We ran DFT (r2SCAN) on the tantalum cobalt boride Ta3Co4B7 (Cmcm) and found that its shortest B–B distance is 1.73 Å, its Co–B nearest-neighbor distance is 2.02 Å and its Ta–B nearest-neighbor distance is 2.38 Å.
When BaO8S2Sn (P-3) is calculated with DFT (r2SCAN), the S–O nearest-neighbor distance is 1.48 Å, the Sn–O nearest-neighbor distance is 2.47 Å and the Ba–O nearest-neighbor distance is 2.92 Å.
We ran r2SCAN+rVV10 on CsTl6Bi2 (P4/mmm) and found that its Fermi-level density of states is 0.53 per eV per atom.
We ran DFT (r2SCAN) on the silver palladium tin fluoride AgPdSn2F11 (C2/m) and found that its antiferromagnetic ordering temperature is 26 K, its mean-field critical temperature is 42 K, its Weiss constant θ is -41 K, its energy span of the magnon dispersion is 11 meV, its maximum spin wave speed c_max is 7.3 km s⁻¹ and its minimum magnon velocity v_min is 2.6 km s⁻¹.